{"compound": "ordered K0.8Na0.2Cl", "space_group": "C2/m", "method": "DFT-PBE", "shortest distance from K to its first shell of neighbours [Å]": 3.113, "longest distance from K to its first shell of neighbours [Å]": 3.227}
{"compound": "KMnS2", "space_group": "C2/c", "method": "DFT-PBE", "shortest distance from K to its first shell of neighbours [Å]": 3.335, "longest distance from K to its first shell of neighbours [Å]": 3.531}
{"compound": "BiF12K2Sb", "space_group": "Cmmm", "system": "+3% uniaxial strain along [100], other dimensions held", "method": "DFT-PBEsol", "remark": "doubtful", "shortest distance from K to its first shell of neighbours [Å]": 2.635, "longest distance from K to its first shell of neighbours [Å]": 2.707}
{"compound": "CoKO2", "space_group": "I-4", "method": "DFT-PBE", "remark": "doubtful: the cell may not be fully relaxed", "shortest distance from K to its first shell of neighbours [Å]": 2.770, "longest distance from K to its first shell of neighbours [Å]": 2.778}
{"compound": "RbKH4N2", "space_group": "Pm", "method": "DFT (LDA)", "shortest distance from K to its first shell of neighbours [Å]": 2.758, "longest distance from K to its first shell of neighbours [Å]": 3.014}